First-principles data

1. CaAl [Pmmn, orthorhombic]: r2SCAN mean Ca Bader volume 17.1 Å3, mean Al Bader volume 35.2 Å3
2. TiAgSn [P6_3/mmc, hexagonal]: r2SCAN optical dielectric constant (real part, 633 nm) 4.4, imaginary part of the dielectric constant at a wavelength of 633 nm 17
3. Rb4Ga2S5 [P-1, triclinic]: r²SCAN+rVV10 energy separation ΔE to the next valence band 0.04 eV
4. ZnNi2IrO6 [R3, rhombohedral]: r²SCAN+U shifted to the HSE06 gap RI at 589 nm (polarization ⊥ c) 2.64, nc(589 nm) 2.38
5. Y8ZnIn3 [P6_3mc, hexagonal]: r2SCAN mean Y Bader volume 20.7 Å3, mean Zn Bader volume 37.1 Å3, mean In Bader volume 44.2 Å3
6. K2CdGeSe4 [I-4, tetragonal]: r²SCAN+rVV10 energy separation ΔE to the next valence band 0.63 eV
7. CaICl (calcium chloride iodide) [C2/m, monoclinic]: r²SCAN+rVV10 mh* (DOS) 4.7 m0, effective DOS Nv (T = 300 K) 2.6e+20 per cm³, energy separation ΔE to the next valence band 0.01 eV
8. Li3Co4O8 [R-3m, rhombohedral]: r²SCAN+U mean Li Bader volume 2.9 Å3, mean Co Bader volume 7.0 Å3, mean O Bader volume 11.5 Å3
9. Tl2CaHfO6 [R3, rhombohedral]: r2SCAN closest Hf–O contact distance 2.06 Å, closest Tl–O contact distance 2.17 Å, closest Ca–O contact distance 2.30 Å
10. Ba2CaSb2 [P21/c]: r²SCAN+rVV10 shifted to the HSE06 gap theoretical onset energy in excess of the band gap Eg 0.02 eV, optical absorption edge at 10 μm⁻¹ (direct transitions only) 2.21 eV, α_dir(589 nm) 6.9 per μm, ideal solar cell efficiency for a 0.5 μm thick absorber with direct absorption only 23.7 %
11. TaFe2Ru [P4mm]: r2SCAN Drude plasma frequency 2.67 eV, square root of the mean-square Fermi velocity 3.97 ×10⁵ m/s, ρ0 × λ 29.8 ×10⁻¹⁶ Ω m², smallest intraband plasma frequency 2.55 eV, maximum plasma energy ħω_p 2.72 eV, best-axis ρλ 28.1 ×10⁻¹⁶ Ω m²
12. ordered AuIn0.5Ga0.5Te2 [I-42m, tetragonal]: HSE06 theoretical electronic band gap Eg with SOC included 0.00 eV